Hydrogen in an interstitial position in ordered BSe0.5S0.5 [R3m] was studied in r2SCAN+rVV10, against HSE06's band edges, where its donor level below the CBM equals 1.56 eV, its defect acceptor level above the valence band edge equals 1.23 eV, its min(E_T − E_V, E_C − E_T) for the deepest defect level equals 1.23 eV and its formation energy of H_i⁺ at the VBM equals 1.39 eV.
Within DFT-HSE06, Ag2YLu4Na3O10 [R-3m] is found to have a calculated electronic band gap of 4.05 eV.
The (010) surface of TlAuSb [Pna2_1] was studied in DFT-r2SCAN, where its r2SCAN molecular adsorption energy of H2O equals -0.41 eV.
Within DFT-r2SCAN, Ti24S25 [C2] is found to have a calculated density of 4.35 g cm⁻³, an energy relative to the most stable decomposition products of 28 meV per atom, an atomisation energy per atom of 5.43 eV per atom and a DOS(E_F) of 0.18 per eV per atom.